When neutral S on the Pt site (S$_{\mathrm{Pt}}$) (site 3 of 3) in SnPt$_{3}$S$_{4}$Se$_{4}$ in P2/m (24-atom host supercell, chemical potentials taken from the elemental phases) is calculated with DFT-r2SCAN (remark: doubtful: it includes the strain energy of another functional's geometry), the formation energy is 3.2 eV.
We ran DFT-PBEsol on a neutral Ba vacancy (V$_{\mathrm{Ba}}$) in ordered BaZr$_{0.5}$Ti$_{0.5}$O$_{3}$ in Fm-3m (40-atom host supercell, chemical potentials taken from the elemental phases) and found that its formation energy is 8.8 eV.
We ran DFT-r2SCAN on a neutral Zr interstitial in HfZr3O8 in Pmm2 (24-atom cell, from the pure elements) and found that its formation energy is 3.2 eV.
When a neutral Ti interstitial (Ti$_{\mathrm{i}}$) in delta′-dititanium nitride in I4$_{1}$/amd (supercell of 30 atoms, under nitrogen-rich conditions) is calculated with DFT-r2SCAN, the formation energy is 6.5 eV.
When a neutral H interstitial in zinc-blende GaAs in F-43m (32-atom cell, Ga-rich) is calculated with DFT (LDA) (remark: doubtful: it includes the strain energy of another functional's geometry), the formation energy is 1.5 eV.
We ran PET-OMat-S (machine-learned potential) on a neutral Ge vacancy (V$_{\mathrm{Ge}}$) (next to 1 Ge and 3 P) in NaGe$_{3}$P$_{3}$ in Pmc2$_{1}$ (28-atom host supercell, chemical potentials taken from the elemental phases) (remark: doubtful: the cell, or its vacuum, may be too small for this result) and found that its formation energy is 1.9 eV.
We ran PW91 on a neutral As vacancy (site 3 of 5) in In4Ga4As7Sb in Amm2 (32-atom cell, from the pure elements) (remark: doubtful: it includes the strain energy of another functional's geometry) and found that its formation energy is 2.2 eV.
We ran DFT-PBE on a neutral O vacancy in LaCuOTe in P4/nmm (32-atom cell, from the pure elements) and found that its formation energy is 6.2 eV.
When a neutral Mo vacancy (V$_{\mathrm{Mo}}$) in HfMoCN in P3m1 (36-atom host supercell, chemical potentials taken from the elemental phases) is calculated with SevenNet-l3i5 (machine-learned potential), the formation energy is 3.5 eV.
We ran DFT (LDA) on a neutral Li interstitial defect (Li$_{\mathrm{i}}$) in ordered PbS$_{0.5}$Te$_{0.5}$ in R-3m (28-atom host supercell, chemical potentials taken from the elemental phases) (remark: doubtful: it includes the strain energy of another functional's geometry) and found that its formation energy is -0.4 eV.
When a neutral Pb vacancy (V$_{\mathrm{Pb}}$) (next to 3 S and 3 Se) in Pb$_{2}$SnS$_{2}$Se in P3m1 (24-atom host supercell, chemical potentials taken from the elemental phases) is calculated with DFT-PBE, the formation energy is 1.2 eV.
We ran MACE-MPA-0 (machine-learned potential) on a neutral O interstitial defect (O$_{\mathrm{i}}$) in tetraindium tritelluride in R-3m (supercell of 28 atoms, under indium-rich conditions) and found that its formation energy is -2.1 eV.